PbPdCo2O4 [P2/m] was studied in PBEsol, where its mean distance from the Pd site to its 2 nearest neighbours equals 2.176 Å.